DFT results

We ran transition-state theory on optB88-vdW//r²SCAN+rVV10 on the reaction BuNH2 → C4H10N* + H* (by N-H scission; BuNH2 = butylamine) on pristine Mo(110) (at a gas pressure of 10 Pa, in a 1.12 nm² simulation cell) (remark: r2SCAN+rVV10 missed its lab check on sticking probabilities; with estimated vibrations) and found that its lg(k/s⁻¹) for the reaction starting from the adsorbed state, 250 °C is 6.4.
We ran transition-state theory on rev-vdW-DF2//r²SCAN+rVV10 on the reaction O-H* + MoO2Cl2 → O-MoO2Cl* + HCl at a full inhibitor layer of CF3C2H4SH (bound by CF3C2H4SH + OH* → C3H4SF3* + H2O; 2.7 per nm²), less one molecule per cell, on a-Al2O3 slab with 7.2 surface OH per nm² (at a gas pressure of 10 Pa, in a 1.11 nm² simulation cell) (remark: not checked against measurements; from a constrained structure, not a true saddle; one patch of a glass that a learned potential made; the slab has a lower form; with estimated vibrations) and found that its lg(k/s⁻¹) for the reaction starting from the adsorbed state, 400 °C is 3.9.